Sc2Cu2O5 in Pna21, orthorhombic; r2SCAN; frequency of the highest phonon mode: 668 1/cm; highest long-wavelength LO phonon frequency ωLO: 668 1/cm; centroid of the phonon DOS: 343 1/cm; Debye temperature from the mean phonon frequency: 657 K; width of the widest forbidden frequency range between phonon bands: 0 1/cm; energy of zero-point lattice vibrations: 63.7 meV per atom
MnCoO3 in R-3, rhombohedral; r2SCAN+U; net magnetic moment μ: 0.00 μ_B/atom; vs expt.: saturation moment per atom 0.14 μB (ilmenite, approximate, per formula unit)
double perovskite TbNaCs2Cl6, conduction-band electrons; HSE06; S (900 K, doping 1e+18 cm⁻³): -788 μV K⁻¹; S (900 K, doping 1e+19 cm⁻³): -590 μV K⁻¹; S (900 K, doping 1e+20 cm⁻³): -392 μV K⁻¹; S (900 K, doping 1e+21 cm⁻³): -199 μV K⁻¹
CrUSe3 in Pnma; r2SCAN (remark: without LO-TO splitting); ω_max(Γ): 243 1/cm
Er3PrS6 in P21/m, monoclinic; r2SCAN; rms displacement of S along the a axis at 298 K: 0.085 Å; rms displacement of S along the b axis at 298 K: 0.085 Å; 298 K rms displacement ⟨u_c²⟩^(1/2) of sulfur atoms: 0.084 Å
defect chalcopyrite cadmium thioaluminate, for T = 600 K; r2SCAN; lattice contribution to the thermal conductivity along a within one grain of size 100 nm: 1.8 W/(m K); b-axis κph within one 100 nm crystallite: 1.8 W/(m K); κL ∥ c (within one 100 nm grain): 1.8 W/(m K)
AlCu2Se2S in Cc, monoclinic, for T = 300 K; r2SCAN; cutoff frequency for 50% of the phonon heat transport: 34 1/cm; cutoff frequency for 90% of the phonon heat transport: 61 1/cm
ScBaF5 in C2/c, monoclinic, p-type carriers; HSE06 + spin-orbit coupling (remark: The holes are so heavy that they may hop rather than move in bands, which the calculation assumes); S (900 K, doping 1e+18 cm⁻³): 921 μV K⁻¹; S (900 K, doping 1e+19 cm⁻³): 723 μV K⁻¹; S (900 K, doping 1e+20 cm⁻³): 524 μV K⁻¹; S (900 K, doping 1e+21 cm⁻³): 327 μV K⁻¹
AuMgO2 in Cmmm, orthorhombic; r2SCAN + spin-orbit coupling (remark: The undoped crystal's own electrons and holes change the coefficient by 10 μV/K or more up to 10²⁰ per cm³ at 300 K, up to 10²⁰ at 600 K and up to 10²¹ at 900 K, and the second set's often at heavier doping and lower temperature too. Those values, of which some even have their sign reversed, hang on the overlap, and on giving electrons and holes the same relaxation time. r2SCAN can close a real gap. HSE06 gives these bands a gap of 0.37 eV); 300 K thermoelectric power (TEP) without doping: -27 μV K⁻¹; 600 K thermoelectric power (TEP) without doping: 1 μV K⁻¹; 900 K thermoelectric power (TEP) without doping: 27 μV K⁻¹
V3CuO8 in P-1, triclinic; r2SCAN; net magnetic moment μ: 0.00 μ_B/atom
Mn2Sr2BaSi4O14 in C2, monoclinic; r2SCAN+U; Ba phonon band center: 102 1/cm; Sr phonon band center: 140 1/cm; Mn phonon band center: 277 1/cm; Si phonon band center: 581 1/cm; O phonon band center: 485 1/cm
SnSc2FeO6 in P1, triclinic; r2SCAN+U; frequency of the highest phonon mode: 688 1/cm; highest long-wavelength LO phonon frequency ωLO: 687 1/cm; centroid of the phonon DOS: 353 1/cm; Debye temperature from the mean phonon frequency: 677 K; width of the widest forbidden frequency range between phonon bands: 6 1/cm; energy of zero-point lattice vibrations: 65.7 meV per atom
HoPO4 in I41/amd, holes; r2SCAN + spin-orbit coupling; S (300 K, doping 1e+18 cm⁻³): 673 μV K⁻¹; S (300 K, doping 1e+19 cm⁻³): 476 μV K⁻¹; S (300 K, doping 1e+20 cm⁻³): 282 μV K⁻¹; S (300 K, doping 1e+21 cm⁻³): 133 μV K⁻¹
HfPdSr2O6 in P21/c, monoclinic; r2SCAN (remark: without LO-TO splitting); ω_max(Γ): 784 1/cm
SbSiSe3 in R-3; r2SCAN+rVV10; E_form: -0.38 eV per atom
Be3ZnKF9 in P-6c2, hexagonal; r2SCAN; piezoelectric stress coefficient e33 maximized over crystal orientation: 0.06 C m⁻²; longitudinal piezoelectric d constant maximised over direction: 1.2 pC/N; largest shear piezoelectric modulus d: 2.5 pC/N; magnitude of the hydrostatic piezoelectric strain constant: 0.0 pC/N; highest longitudinal piezoelectric coefficient g: 32.1 mV m/N; largest electromechanical coupling k_t²: 0.1 %
SnZn2SiP4 in I-4, tetragonal; r2SCAN; vibrational contribution to the free energy at 50 K: 47 meV per atom; vibrational contribution to the free energy at 100 K: 44 meV per atom; vibrational contribution to the free energy at 200 K: 31 meV per atom; vibrational contribution to the free energy at 298 K: 8 meV per atom; vibrational contribution to the free energy at 600 K: -101 meV per atom; vibrational contribution to the free energy at 1000 K: -304 meV per atom
CuYSrTe2S in Cmcm, orthorhombic; r2SCAN + spin-orbit coupling (remark: The undoped crystal's own electrons and holes change the coefficient by 10 μV/K or more up to 10¹⁸ per cm³ at 900 K, and the second set's often at heavier doping and lower temperature too. Those values hang on the gap, and on giving electrons and holes the same relaxation time. r2SCAN usually makes a gap too narrow. HSE06 gives these bands a gap of 1.04 eV); thermoelectric power of the undoped crystal at 600 K with density-of-states scattering: -230 μV K⁻¹; thermoelectric power of the undoped crystal at 900 K with density-of-states scattering: -225 μV K⁻¹
AgYBaSe2S in Cmcm, orthorhombic; r2SCAN+rVV10; rms displacement of Ag along the a axis at 298 K: 0.121 Å; rms displacement of Ag along the b axis at 298 K: 0.119 Å; 298 K rms displacement ⟨u_c²⟩^(1/2) of silver atoms: 0.107 Å; rms displacement of Ba along the a axis at 298 K: 0.092 Å; rms displacement of Ba along the b axis at 298 K: 0.099 Å; 298 K rms displacement ⟨u_c²⟩^(1/2) of barium atoms: 0.115 Å
VBaF5 in C2/c, monoclinic; HSE06; ε∞: 2.11; index of refraction (n): 1.45; birefringence δ: 0.036; normal-incidence reflectivity from ε∞: 0.034; electronic polarizability volume: 8.16 Å³ per formula unit
ZnCd2Se2S in Cmc21, orthorhombic; r2SCAN+rVV10; average second-order on-site IFC of Cd atoms: 92 N/m; average second-order on-site IFC of Zn atoms: 103 N/m; average second-order on-site IFC of Se atoms: 126 N/m; average second-order on-site IFC of S atoms: 138 N/m
C4H3AgN2O in P21/c, monoclinic; r2SCAN+rVV10; nearest-neighbour C–H distance: 1.08 Å; nearest-neighbour C–O distance: 1.25 Å; nearest-neighbour C–N distance: 1.33 Å; nearest-neighbour Ag–N distance: 2.18 Å
potassium oxalate (K2C2O4) in Pbam, orthorhombic; r2SCAN; pressure coefficient of the highest-frequency mode: 7.0 cm-1/GPa; −∂ln ν/∂ln V for the topmost phonon mode: 0.15; minimum Grüneisen coefficient of vibrational modes with wavenumbers of at least 50 cm-1: -0.3; incompressibility: 35 GPa
SnRb4O4 in P-1, triclinic; HSE06; ε∞: 2.70; index of refraction (n): 1.64; birefringence δ: 0.023; normal-incidence reflectivity from ε∞: 0.059; electronic polarizability volume: 17.6 Å³ per formula unit